Compound; Symmetry; System; Method; Remark; Formation energy ΔEf with the Fermi level at the center of the bandgap [eV]; Ground-state defect charge for EF − EV = Eg/2 [e]
ordered Hf₀.₅Zr₀.₅O₂; Cmmm, #65; Pt in an interstitial position (Ptᵢ), μi = μi(pure element) for every species; r2SCAN with HSE06 band edges; "a lower state may be missing; not checked against measurements"; 4.25; 2
InAlP2; P-4m2; interstitial Si, with the pure elements as reservoirs; rev-vdW-DF2 with HSE06 band edges; "a lower state may be missing; not checked against measurements"; 3.50; 2
InAl3P4; P-43m; interstitial Au, an ordered alloy, with the pure elements as reservoirs; r2SCAN with HSE06 band edges; "a lower state may be missing; not checked against measurements"; 2.29; 1
Si2CN4; Aea2; interstitial Mn, with the pure elements as reservoirs; rev-vdW-DF2 with HSE06 band edges; "a lower state may be missing; not checked against measurements"; 2.21; 0.00
ordered Mg₀.₁₂₅Zn₀.₈₇₅Se; F4̄3m, #216; Cu in an interstitial position (Cuᵢ), ordered alloy, chemical potentials referenced to the elemental phases; rev-vdW-DF2 with HSE06 band edges; "a lower state may be missing; not checked against measurements"; 1.26; 1
ordered Ga₀.₇₅Al₀.₂₅P; P4̄3m, #215; Fe replacing Al (Fe_Al), ordered alloy, chemical potentials referenced to the elemental phases; r2SCAN with HSE06 band edges; not checked against measurements; 2.00; -1
monoclinic arsenic telluride; -; Pb replacing As (Pb_As), at the 4i position with 3 Te nearest neighbours, average bond length 2.67 Å, with elemental reservoirs; r2SCAN+rVV10 with HSE06 band edges; not checked against measurements; -0.64; -1
rhombohedral Bi2Se3; R-3m; Al on Bi's site, with the pure elements as reservoirs; rev-vdW-DF2 with HSE06 band edges; not checked against measurements; -0.82; 0.00